Simulation summary

Crystal; Space group; Case; Functional; Result
monoclinic VMn2Se6; C2/m, no. 12; calculated at 300 K; r2SCAN+rVV10; "median speed (heat carriers along the best direction) 1.9 km/s; median lifetime (heat carriers along the best direction) 10 ps"
monoclinic W2CuYO8; P2/c, no. 13; calculated at 300 K; DFT-r2SCAN; "median speed (heat carriers along the worst direction) 1.3 km/s; median lifetime (heat carriers along the worst direction) 3.8 ps"
orthorhombic BiSbTe; Pnma, no. 62; calculated at 300 K; r2SCAN+rVV10; "median speed (heat carriers along the best direction) 0.95 km/s; median lifetime (heat carriers along the best direction) 10 ps"
orthorhombic PdCs2As2; Cmcm, no. 63; calculated at 300 K; r2SCAN+rVV10; "median speed (heat carriers along the best direction) 0.99 km/s; median lifetime (heat carriers along the best direction) 5.9 ps"
monoclinic Al2GaTe3; C2/m, no. 12; calculated at 300 K; r2SCAN+rVV10; "median speed (heat carriers along the best direction) 1.5 km/s; median lifetime (heat carriers along the best direction) 28 ps"
monoclinic Y2NBr2Cl; C2/m, no. 12; calculated at 600 K; r2SCAN+rVV10; "median speed (heat carriers along the worst direction) 1.3 km/s; median lifetime (heat carriers along the worst direction) 11 ps"
rhombohedral SnP2Se3S3; R3, no. 146; calculated at 300 K; r2SCAN+rVV10; "median speed (heat carriers along the best direction) 2.0 km/s; median lifetime (heat carriers along the best direction) 26 ps"
SrCuO2; Cmcm; at 600 K; DFT-r2SCAN; "median speed (heat carriers along the worst direction) 2.0 km/s; median lifetime (heat carriers along the worst direction) 3.9 ps"
orthorhombic CrY3S6; Pnnm, no. 58; calculated at 600 K; DFT-r2SCAN; "median speed (heat carriers along the worst direction) 2.1 km/s; median lifetime (heat carriers along the worst direction) 3.6 ps"
trigonal RuAgTeO6; P-31c, no. 163; calculated at 300 K; DFT-r2SCAN; "median speed (heat carriers along the worst direction) 1.2 km/s; median lifetime (heat carriers along the worst direction) 11 ps"
Rb2TiP2; Ibam; at 600 K; r2SCAN+rVV10; "median speed (heat carriers along the best direction) 3.3 km/s; median lifetime (heat carriers along the best direction) 0.95 ps"
monoclinic SnPtF6; C2/m, no. 12; calculated at 300 K; r2SCAN+rVV10; "median speed (heat carriers along the best direction) 1.9 km/s; median lifetime (heat carriers along the best direction) 4.2 ps"
monoclinic NbNaO2F2; P21/c, no. 14; calculated at 300 K; DFT-r2SCAN; "median speed (heat carriers along the worst direction) 1.6 km/s; median lifetime (heat carriers along the worst direction) 4.4 ps"
trigonal PdBaTeO6; P312, no. 149; calculated at 300 K; DFT-r2SCAN; "median speed (heat carriers along the worst direction) 1.7 km/s; median lifetime (heat carriers along the worst direction) 16 ps"
tetragonal In5AgS8; P-42m, no. 111; calculated at 600 K; r2SCAN+rVV10; "median speed (heat carriers along the worst direction) 1.4 km/s; median lifetime (heat carriers along the worst direction) 25 ps"
rhombohedral ErNaO2; R-3m, no. 166; calculated at 300 K; DFT-r2SCAN; "median speed (heat carriers along the worst direction) 2.0 km/s; median lifetime (heat carriers along the worst direction) 19 ps"
monoclinic zirconium nitride fluoride (ZrNF); P21/c, no. 14; calculated at 600 K; DFT-r2SCAN; "median speed (heat carriers along the worst direction) 2.7 km/s; median lifetime (heat carriers along the worst direction) 2.7 ps"
orthorhombic ZnSrBaP2; Cmc21, no. 36; calculated at 300 K; r2SCAN+rVV10; "median speed (heat carriers along the best direction) 2.0 km/s; median lifetime (heat carriers along the best direction) 9.0 ps"
trigonal CaSb4Te7; P-3m1, no. 164; calculated at 300 K; r2SCAN+rVV10; "median speed (heat carriers along the best direction) 1.1 km/s; median lifetime (heat carriers along the best direction) 8.3 ps"
Ho2Te4O11; C2/c; at 600 K; DFT-r2SCAN; "median speed (heat carriers along the worst direction) 1.5 km/s; median lifetime (heat carriers along the worst direction) 6.3 ps"
triclinic tellurium dioxide (TeO2); P-1, no. 2; calculated at 300 K; r2SCAN+rVV10; "median speed (heat carriers along the worst direction) 1.5 km/s; median lifetime (heat carriers along the worst direction) 16 ps"
trigonal barium metatantalate (BaTa2O6); P-31m, no. 162; calculated at 600 K; DFT-r2SCAN; "median speed (heat carriers along the best direction) 1.8 km/s; median lifetime (heat carriers along the best direction) 2.3 ps"
trigonal SnGd2I2; P-3m1, no. 164; calculated at 300 K; r2SCAN+rVV10; "median speed (heat carriers along the best direction) 1.1 km/s; median lifetime (heat carriers along the best direction) 23 ps"
ilmenite sodium bismuthate(V); -; calculated at 600 K; DFT-r2SCAN; "median speed (heat carriers along the worst direction) 1.5 km/s; median lifetime (heat carriers along the worst direction) 8.8 ps"